Simulation summary

- TbTh3 (Pm-3m): r2SCAN meta-GGA density 11.06 g/cm³, energy above competing phases 51 meV/atom, states at Fermi level 1.32 per eV per atom
- CuTa2S4 (P3m1): optB86b-vdW density 7.45 g/cm³, energy above competing phases 27 meV/atom, states at Fermi level 0.35 per eV per atom
- AlTi3N2 MAX phase: r2SCAN meta-GGA density 4.64 g/cm³, cohesive energy 6.04 eV/atom, states at Fermi level 0.50 per eV per atom
- intermetallic Nb3WMo6 (#11): r2SCAN meta-GGA density 10.59 g/cm³, energy above competing phases 11 meV/atom, cohesive energy 6.19 eV/atom, states at Fermi level 0.43 per eV per atom
- zirconium nickel germanide Zr3Ni2Ge3 (#63): r2SCAN meta-GGA density 7.73 g/cm³, energy above competing phases 31 meV/atom, cohesive energy 5.58 eV/atom, states at Fermi level 0.50 per eV per atom
- CuGaCr4S8 (F-43m): r2SCAN meta-GGA density 4.04 g/cm³, energy above competing phases -46 meV/atom, cohesive energy 4.16 eV/atom
- intermetallic ZrPtZn5 (#123): r2SCAN meta-GGA density 8.74 g/cm³, energy above competing phases 25 meV/atom, cohesive energy 3.09 eV/atom, states at Fermi level 0.30 per eV per atom
- ZrGeSi (#63): r2SCAN meta-GGA density 6.06 g/cm³, cohesive energy 5.37 eV/atom, states at Fermi level 0.215 per eV per atom
- barium indium phosphide BaInP (#62): r2SCAN meta-GGA density 5.14 g/cm³, energy above competing phases -15 meV/atom, cohesive energy 3.57 eV/atom, states at Fermi level 0.06 per eV per atom
- Ruddlesden-Popper Ba2ZrO4 (I4/mmm): r2SCAN meta-GGA density 6.02 g/cm³, energy above competing phases -9 meV/atom, cohesive energy 6.40 eV/atom
- uranium niobium carbide U3NbC4 (#221): r²SCAN+rVV10 density 12.70 g/cm³, energy above competing phases 79 meV/atom, cohesive energy 7.28 eV/atom, states at Fermi level 0.63 per eV per atom
- GaGeSe (#166): r²SCAN+D4 density 5.07 g/cm³, energy above competing phases 8 meV/atom
- cobalt manganese rhodium sulfide Co8MnRh15S32 (#166): r2SCAN meta-GGA density 5.42 g/cm³, energy above competing phases 6 meV/atom, cohesive energy 4.50 eV/atom
- FeIn24As7Te24 (Cm): r²SCAN+rVV10 density 5.69 g/cm³, cohesive energy 3.01 eV/atom
- sillenite-type Bi12TiO20: r²SCAN+rVV10 density 9.17 g/cm³, energy above competing phases -6 meV/atom, cohesive energy 4.35 eV/atom; vs experiment: density = 9.1 g/cm³ (sillenite, single crystal, pycnometry)
- intermetallic TiTaCu2 (#129): r2SCAN meta-GGA density 10.14 g/cm³, energy above competing phases 91 meV/atom, cohesive energy 5.12 eV/atom, states at Fermi level 0.72 per eV per atom
- intermetallic Ti4In3 (#139): r2SCAN meta-GGA density 6.64 g/cm³, energy above competing phases 7 meV/atom, cohesive energy 3.94 eV/atom, states at Fermi level 0.42 per eV per atom
- Mg2AsN3 (#44): r2SCAN meta-GGA density 3.80 g/cm³, energy above competing phases 89 meV/atom, cohesive energy 4.01 eV/atom
- La2(CN2)3 (C2/m), no spin: r²SCAN+rVV10 density 4.06 g/cm³, cohesive energy 6.44 eV/atom
- AgCu2GeTe4 (#121): r²SCAN+rVV10 density 6.23 g/cm³, energy above competing phases 7 meV/atom, cohesive energy 3.28 eV/atom, states at Fermi level 0.51 per eV per atom
- Y3Si6N11 (#100): r²SCAN+rVV10 density 4.15 g/cm³, energy above competing phases -41 meV/atom, cohesive energy 6.33 eV/atom
- Li2Cu4S3 (C2/m): r2SCAN meta-GGA density 4.39 g/cm³, energy above competing phases 28 meV/atom, cohesive energy 3.69 eV/atom
- Ag(C4H6N2S)(NO3) (#14): r²SCAN+rVV10 density 2.46 g/cm³, energy above competing phases 412 meV/atom, cohesive energy 4.29 eV/atom
- scandium zinc oxide Sc3ZnO (#221): r2SCAN meta-GGA density 4.37 g/cm³, energy above competing phases -53 meV/atom, cohesive energy 4.80 eV/atom, states at Fermi level 0.42 per eV per atom